Computed values

formula & space group & method & net magnetic moment μ [μB/atom] \\
\hline
Co₃Ga₃Ni₂ & Pm & r2SCAN meta-GGA & 0.66 \\